Q: What does r2SCAN-L give for ordered MgSe0.8S0.2 in Immm, #71 (element: Mg)?
A: The change of ²⁵Mg's mean shielding with volume is 0.41 ppm per % and the maximum ²⁵Mg shielding span is 3 ppm.